Simulation summary

Task: estimate the r²SCAN result for an O atom (bonded to 2 In and 2 Zn; 2.72 Å from the defect) at an O vacancy holding one H (charge +1; as H on metal; the missing O was bonded to 1 In and 2 Zn; nearest metals Zn at 1.8 Å, In at 2.2 Å, Zn at 2.3 Å, In at 2.8 Å and Ga at 3.1 Å) in amorphous phase of InGaZnO4 (270 K/ps quench) (remark: such values missed their lab check; a learned potential made the glass; includes a lasting rearrangement of the glass; the sign means little, as η is near 1).
Answer: C_Q(¹⁷O) -2.27 MHz and quadrupole asymmetry parameter η 0.93